Crystal & Case & Functional & Remark & Initial-state O 1s binding-energy shift (relative to its element's mean in the defect-free film) [eV] & Initial-state O 1s binding-energy shift (relative to the same atom without the defect) [eV] \\
\hline
amorphous InGaZnO4 generated with a cooling rate of 3 K/ps & O atom (bonded to 2 In and 1 Ga; 3.57 Å from the defect) at an O vacancy holding two H (charge +2; as one H on metal and a hydroxyl; the missing O was bonded to 2 In and 1 Ga; nearest metals Ga at 1.9 Å, In at 2.0 Å, In at 2.3 Å, Ga at 3.3 Å and Zn at 3.6 Å) & r2SCAN meta-GGA & not checked against measurements; a learned potential made the glass; without the cell's charged background, about 0.2 eV higher per unit of positive charge; with the core hole its sign may differ & 0.17 & 0.11 \\